transition-state theory on optB88-vdW//r2SCAN+rVV10 (no better than guessing on published processes) predicts that the initial uptake of pentakis(dimethylamido)tantalum after the inhibitor aniline (100 Pa; a layer with a one-molecule gap in each cell wherever it stays) on bare W(110) versus methylated amorphous SiO2 (a model of SiOCH), with 2.8 Si-CH3 and 1.4 OH per nm² (partial pressure of the precursor: 10 Pa) (remark: r2SCAN+rVV10 missed its lab check on sticking probabilities; first steps on ideal surfaces, not a film's selectivity; one patch of a glass that a learned potential made; the limits are for a further step that takes 1 s or no time; the slab may have a lower form; this approach missed its lab check on selectivity; uptake on SiOCH is rough; uptake on W(110) is rough) has a lower bound on log10(r_uptake on W(110) / r_uptake on SiOCH) at 150 °C of -7.4, a lower bound on log10(r_uptake on W(110) / r_uptake on SiOCH) at 250 °C of -10.2, a lower bound on log10(r_uptake on W(110) / r_uptake on SiOCH) at 350 °C of -12.1, an upper bound on log10 of the uptake-rate ratio, W(110) to SiOCH, at 150 °C of -5.6, an upper bound on log10 of the uptake-rate ratio, W(110) to SiOCH, at 250 °C of -6.5 and an upper bound on log10 of the uptake-rate ratio, W(110) to SiOCH, at 350 °C of -7.0.